DFT results

When Cs2AgPbBr3Cl3 [#42] is calculated with DFT-LDA, the average DOS within approximately ±0.4 eV of the Fermi level is 0.137 states/eV per atom.
We ran r2SCAN+SOC on a neutral Ag vacancy (next to 5 Ag, 1 Ru and 8 Sc) in Sc4RuAg3 [#123] (simulation box of 32 atoms) and found that its average DOS within approximately ±0.4 eV of the Fermi level is 0.749 states/eV per atom.
When As-site Sc in Cu3AsS4 [#215] (on 1 of 4 sublattice sites) is calculated with DFT (PBEsol), the average DOS within approximately ±0.4 eV of the Fermi level is 0.468 states/eV per atom.
When Sn3GeSi10 [Cm] is calculated with r2SCAN-L, the average DOS within approximately ±0.4 eV of the Fermi level is 0.082 states/eV per atom.